First-principles data

According to GW (G0W0 from r2SCAN), CaZn(CO3)2 [R-3] has a theoretical band gap of 7.5 eV. According to DFT-r2SCAN, LiNpO2(AsO4) [P-1] has a theoretical least direct gap of 1.31 eV and a theoretical band gap with spin-orbit coupling of 1.07 eV. At the r2SCAN+rVV10 level, elpasolite Cs2NaTbCl6 shows a distance to the next valence band of 0.00 eV. According to r2SCAN+U, K2NpI2Cl4 [I4/mmm] has a mean Bader charge (K) of 0.90 e, a mean Bader charge (Np) of 2.21 e, a mean Bader charge (I) of -0.63 e and a mean Bader charge (Cl) of -0.69 e. According to DFT-r2SCAN, La8RuRh2Pt [P2/m] has a states at Fermi level with spin-orbit coupling of 0.84 per eV per atom and a cohesive energy with spin-orbit coupling of 4.95 eV/atom. According to DFT-r2SCAN, Y2MgPt4Si3 [P-4m2] has a shear modulus of 40.3 GPa, a Young's modulus of 111 GPa, a Poisson ratio of 0.37, a density of 10 g/cm³, a hydrostatic bulk modulus of 146 GPa and a universal anisotropy index of 1.5. At the DFT-r2SCAN level, Fe2PdAl2B2 [Cmmm] shows a net moment of 0.0 μB per atom. At the DFT-r2SCAN level, MnCoRuGa [F-43m] (remark: metallic, and in good metals electrons carry most of the heat) shows a bulk over shear modulus of 1.86, a longitudinal sound speed of 5.83 km/s, a transverse sound speed of 3.27 km/s, a mean sound speed of 3.64 km/s, a Debye temperature of 464 K and a minimum lattice thermal conductivity of 1.3 W/(m K).